First-principles data

| Crystal | Space group | Method | HSE06 electron DOS mass [m0] |
|---|---|---|---|
| Ga7AlSb8 | F-43m | HSE06 with spin-orbit coupling where it matters, at 300 K | 0.06 |
| BiMg2InO6 | R3 | HSE06 with spin-orbit coupling where it matters, at 300 K | 0.35 |